Computed values

Compound & Symmetry & System & Functional & Remark & Ionization potential [eV] \\
\hline
monoclinic AlCs₆Sb₃ & #11 & (010)-oriented surface, film thickness 9.7 Å & DFT (r2SCAN) & - & 2.13 \\
monoclinic S₆Sn₅ & #12 & (010)-oriented surface, film thickness 11.2 Å & DFT (PBEsol) & - & 4.87 \\
rhombohedral Cl₆InLi₂Rb & #148 & (112̄0)-oriented surface, film thickness 6.4 Å & DFT (r2SCAN) & - & 7.46 \\
tetragonal ordered Hg₀.₈Zn₀.₂S & #119 & (100)-oriented surface, film thickness 8.1 Å & DFT (PBEsol) & - & 5.53 \\
monoclinic S₃Se₂Sn₃Te & #8 & 2D slab, 1L & HSE06+D3 & doubtful & 6.03 \\
CaZrNi2Sb2 & R3m & (11-20) surface, 6.5 Å film & DFT (PBEsol) & - & 3.95 \\
ReSTe & P-1 & sheet, 2 layers & HSEsol & - & 5.49 \\
Ag2Cr2TiSe6 & P-31m & (10-11) surface, 8.3 Å film & hybrid DFT (HSE06) & - & 5.99 \\
Ga₅InSe₃Te₃ & - & 2D slab & DFT (LDA) & doubtful & 5.32 \\
β-strontium hafnium sulfide & - & (100)-oriented surface, film thickness 3.5 Å & DFT (r2SCAN) & - & 5.33 \\
ordered SnS₀.₂₅Se₁.₇₅ & - & 2D slab & DFT (r2SCAN) & doubtful & 6.34 \\
GeTe & R-3m & sheet, 3 layers & rVV10 & - & 4.41 \\
monoclinic Mg₂N₂Zn & #12 & (100)-oriented surface, film thickness 13.9 Å & r²SCAN+D3(BJ)-ATM & - & 4.31 \\
rhombohedral BiLiSn₃Te₅ & #160 & (112̄0)-oriented surface, film thickness 6.6 Å & DFT (PBEsol) & - & 4.62 \\
rhombohedral Ge₂MgO₆Sn & #146 & 2D slab, 1L & rVV10 & doubtful & 5.93 \\
trigonal AsGaRa & #156 & (112̄0)-oriented surface, film thickness 10.9 Å & hybrid DFT (HSE06) & - & 3.16 \\
tetragonal CsNbTe₄Tl₂ & #121 & (100)-oriented surface, film thickness 12.3 Å & optB88-vdW & - & 5.18 \\
monoclinic HfPtSe₆Zr & #8 & 2D slab, 1L & hybrid DFT (HSE06) & - & 5.83 \\
tetragonal ordered GaP₀.₂As₀.₄Sb₀.₄ & #119 & (100)-oriented surface, film thickness 4.1 Å & DFT (r2SCAN) & - & 5.02 \\
KLiS & - & (100) surface slab, ~13 Å thick, outermost K replaced by Rb & DFT (PBEsol) & - & 3.84 \\
trigonal CGe₃Sn₂ & #156 & (112̄0)-oriented surface, film thickness 3.9 Å & hybrid DFT (HSE06) & doubtful: this k-mesh is coarse for a metal & 4.88 \\
B4PAsSb2 & R3m & (11-20) surface, 3.5 Å film & hybrid DFT (HSE06) & - & 5.82 \\
CmCl3 & P63/m & (0001) surface, 4.1 Å film & DFT (r2SCAN) & - & 8.12 \\
LiAuS2 & C2/m & (010) surface, 12.4 Å film & DFT (LDA) & - & 5.05 \\